PBEsol, harmonic run on RuGe (Pm-3m), element: Ge finished: 1D u_rms (Ge, 298 K, PBEsol) = 0.063 angstrom